{"formula": "W4Te3Se5", "sg": "Cm", "xc": "GLLB-SC", "theoretical smallest direct gap [eV]": 1.493}